Q: What does r2SCAN give for USiS [P4/nmm]?
A: The density of electronic states g(E) within roughly 0.4 eV on either side of the Fermi level is 0.927 states/eV per atom, the DOS spin polarization near E_F is 76.85 % and the largest single-site spin moment (m_max) is 2.061 Bohr magnetons.

Q: What does r2SCAN give for Pb substituting for Ag in hcp Ag [P63/mmc] (1 in 36)?
A: The density of electronic states g(E) within roughly 0.4 eV on either side of the Fermi level is 0.250 states/eV per atom.

Q: What does HSE06 give for Pd₈Si₂P [C2/m, monoclinic]?
A: The density of electronic states g(E) within roughly 0.4 eV on either side of the Fermi level is 0.254 states/eV per atom.

Q: What does PBEsol give for substitutional zirconium on the strontium site (ZrSr) (next to 12 Al, 1 Ca and 3 Sr) in Sr₃CaAl₈ [Cm, monoclinic] (1-in-9 replacement)?
A: The lattice constant a is 9.873 Å, the unit-cell edge length b is 5.693 Å, the length of lattice vector c is 9.886 Å, the mean dopant-site bond length (CN = 16) is 3.303 Å and the per-atom volume change ΔV/V_0 is -2.623 %.